Calculated properties

At the PBE+D3(BJ) level, a (11-20) slab of InAlSbBi (space group No. 160) (t_film = 4.6 Å) shows an electron affinity of 3.45 eV.
According to DFT-LDA, a nanosheet of SnBiSbTe4 (space group No. 160) (2L) (remark: doubtful) has an electron affinity of 4.53 eV.
At the GGA-PBE level, a nanosheet of gallium telluride (GaTe) (in-plane strain ε_xx = ε_yy = +2.4%) shows an electron affinity of 4.14 eV.
According to GGA-PBEsol, a (001) slab of BaMoS4 (space group No. 88) (t_film = 8.1 Å) has an electron affinity of 4.46 eV.